Task: estimate the PET-OMAD-S (machine-learned potential) result for Zn5MgSe4Te2 [P31m].
Answer: bulk modulus B0 54 GPa

Q: What does PBEsol give for Rh6Hf2C [Fm-3m]?
A: The bulk modulus B0 is 257 GPa.

Q: What does GFN1-xTB (tight binding) give for Al4NPAs2 [Pmm2]?
A: The bulk modulus B0 is 71 GPa.

Q: What does PBEsol give for Sc5Te3 [P6_3/mcm]?
A: The bulk modulus B0 is 77 GPa.